## wurtzite CdS [P63mc]
DFT (r2SCAN) results
static dielectric constant: 8.9
experiment: static permittivity 9.53 (compressional-mode transducer orientation)

## CdCl2-type nickel chloride
r2SCAN, with HSE06's ε∞ results
static dielectric constant: 5.1

## chalcopyrite CdGeP2 [I-42d]
r2SCAN+D4 results
static dielectric constant: 13.0
experiment: static permittivity 12.02 (chalcopyrite)

## chalcopyrite zinc germanium phosphide
DFT (LDA) results
static dielectric constant: 13.8
experiment: static permittivity 11.48 (chalcopyrite)